Simulation summary

Formula, Symmetry, System, Theory, Remark, Result
Ag6Ga8In, "R-3, rhombohedral", "neutral indium antisite on the gallium site (In_Ga) (10-fold site), 30 atoms/cell", HISS, doubtful, DOS near E_F (about ±0.4 eV) 0.224 states/eV per atom
F6HfTi, "Fm-3m, cubic", "chlorine replacing fluorine (Cl_F), on 1 of 24 sublattice sites", GGA-PBEsol, -, DOS near E_F (about ±0.4 eV) 0.449 states/eV per atom; spin polarization around the Fermi energy 98.44 %; net spin magnetisation per cell 8 μB; highest spin moment of any atom 1.329 μB
Pd5Ti3, "P4/mmm, tetragonal", "nickel replacing titanium (Ni_Ti) (next to 9 Pd and 5 Ti), on 1 of 12 sublattice sites", LDA, -, DOS near E_F (about ±0.4 eV) 0.728 states/eV per atom
Zr3Co8In, P3m1, "Hf substituting for Zr (next to 12 Co and 4 Zr), 11.1% Hf", HSE, doubtful: the cell isn't fully relaxed, DOS near E_F (about ±0.4 eV) 0.388 states/eV per atom; spin polarization around the Fermi energy -2.04 %; net spin magnetisation per cell 37.38 μB; highest spin moment of any atom 2.084 μB
Ag5Al, Cm, "Si substituting for Al, 1 in 6", r²SCAN, -, DOS near E_F (about ±0.4 eV) 0.252 states/eV per atom
Be2CdP8Si4Zn, "C2, monoclinic", -, r²SCAN+rVV10, -, DOS near E_F (about ±0.4 eV) 0.079 states/eV per atom
Pd5In, R32, -, HSE12, -, DOS near E_F (about ±0.4 eV) 0.423 states/eV per atom
AuPdSi2Sr, "I-4m2, tetragonal", -, rev-vdW-DF2, -, DOS near E_F (about ±0.4 eV) 0.440 states/eV per atom
F6LiW, "Fm-3m, cubic", "chlorine replacing fluorine (Cl_F), on 1 of 24 sublattice sites", r²SCAN, -, DOS near E_F (about ±0.4 eV) 0.954 states/eV per atom
Ca2N2Rh, "I4/mmm, tetragonal", "neutral calcium antisite on the rhodium site (Ca_Rh), 25 atoms/cell", r²SCAN+SOC, -, DOS near E_F (about ±0.4 eV) 0.574 states/eV per atom
Mo3Ta2W3, "Pmm2, orthorhombic", "titanium replacing molybdenum (Ti_Mo) (next to 4 Mo, 2 Ta and 2 W), on 1 of 12 sublattice sites", GGA-PBEsol, -, DOS near E_F (about ±0.4 eV) 0.511 states/eV per atom
Hf3SSeTe4, "P3m1, trigonal", "neutral tellurium vacancy (V_Te) (site 3 of 4), 36 atoms/cell", OFR2, -, DOS near E_F (about ±0.4 eV) 0.292 states/eV per atom
Ga2La, "Fd-3m, cubic", "lead replacing gallium (Pb_Ga), 25% Pb-doped", r²SCAN, -, DOS near E_F (about ±0.4 eV) 0.479 states/eV per atom
Bi2La2O2TiZn, "P-4m2, tetragonal", -, r²SCAN, -, DOS near E_F (about ±0.4 eV) 0.585 states/eV per atom
HfTiNi2Ge4, P4mm, "V substituting for Hf, 1 in 4", HSE, -, DOS near E_F (about ±0.4 eV) 0.476 states/eV per atom
HfTa4Zr, "F-43m, cubic", -, r²SCAN, -, DOS near E_F (about ±0.4 eV) 1.869 states/eV per atom